Hartree-Fock gives Pb2CN2Cl2 (space group #12) a calculated energy band gap of 8.95 eV. mTASK predicts that half-Heusler LiMgBi has a calculated energy band gap of 2.13 eV. In the lab, it shows a band gap of 0.4 eV (antifluorite type). DFT (PBEsol) predicts that a (010)-oriented In2GeTe6 surface (space group #15) (13.4 Å thick film) has a calculated energy band gap of 0.00 eV. HSE12s predicts that a sheet of Nb3TeI7 (space group P3m1) (3 layers) (remark: doubtful: the gap is so narrow that the bands may be crossed or inverted) has a calculated energy band gap of 0.08 eV. hybrid DFT (HSE06) predicts that intermetallic Ir2ZnGa (space group #123) has a calculated energy band gap of 0.00 eV. r2SCAN+SOC predicts that intermetallic LaAuIn (space group #62) has a calculated energy band gap of 0.00 eV. DFT (PBEsol) predicts that a (110)-oriented intermetallic RhAuGa3 surface (space group #12) (4.4 Å thick film) has a calculated energy band gap of 0.00 eV. hybrid DFT (HSE06) gives Sr2Ca3Ir2 (space group P-1) a calculated energy band gap of 0.00 eV. r2SCAN+D3(BJ) predicts that a sheet of In4Se3S (space group P2/m) (1 layer) has a calculated energy band gap of 2.08 eV. HSEsol predicts that the (001) facet of scandium indium nitride (Sc2InN3) (space group #63) (9.1 Å thick film) has a calculated energy band gap of 2.52 eV. DFT (PBEsol) gives Zr4TiN5 (space group I4/m) a calculated energy band gap of 0.00 eV. hybrid DFT (HSE06) predicts that barium zinc selenide (BaZnSe2) (space group #62) has a calculated energy band gap of 2.92 eV.